First-principles data

Calculations on the barium arsenide Ba2As [R-3m, rhombohedral] with r²SCAN+rVV10, for the best-conducting or the mean polarisation yield a photon energy at which transitions between bands give an ε2 of 1 for the best-conducting or the mean polarisation of 0.97 eV and an energy of the lowest plasmon for the best-conducting or the mean polarisation of 0.82 eV.